Computed values

## reaction of adsorbed cyclo[C(CHCH)CHCHCHCHCH] with adsorbed O to adsorbed cyclo[C(CHCH)CCHCHCHCH] and OH on Ru(101̄5)
r²SCAN+rVV10//rev-vdW-DF2 results
remark: not checked against measurements
reaction energy at infinite separation of the adsorbed species: 0.21 eV